near-interface C dangling bond (3 × Si back bonds) with CH3 added, SiO2 on polar 4H-SiC faces, 0.9 Å into the 4H-SiC from interface 2, the C face, (000-1), of 4H-SiC against SiO2 by r2SCAN (remark: one site in one model; the site was built around H, so may be tight; a lower structure may be missing; its depth differs with its charge; not checked against measurements) -> binding energy (positive if bound) relative to a free CH3 radical (charge 0 before and after) 2.27 eV, binding energy (positive if bound) relative to a free CH3 radical (Fermi level at the VBM of 4H-SiC) 2.27 eV, binding energy (positive if bound) relative to a free CH3 radical (Fermi level at mid-gap of 4H-SiC) 2.27 eV, binding energy (positive if bound) relative to a free CH3 radical (Fermi level at the CBM of 4H-SiC) 1.11 eV